Computed values

We ran r2SCAN on HSE06 geometries on osmium on the silicon site in 4H-silicon carbide (4H polytype, charge +2, spin 1, on the quasi-cubic site of Si, about C3v symmetry, nucleus: C with 4 Si at 1.87 to 1.90 Å, 3.64 Å from the atom with the most spin, mean of 6 alike) and found that its spin density integrated over the atom's Voronoi cell is 0.006 electrons.

When Bi on Ge's site next to a vacancy of Ge in diamond-cubic Ge [Fd-3m] (at the measured lattice, charge 0, spin 1/2, about Cs symmetry, nucleus: Ge with 4 Ge at 2.45 to 2.48 Å, 2.48 Å from the atom with the most spin, mean of 2 alike) is calculated with DD-PBE0 on HSE06 geometries (remark: probably depends on the cell's size; sensitive to the k-mesh), the spin density integrated over the atom's Voronoi cell is 0.040 electrons.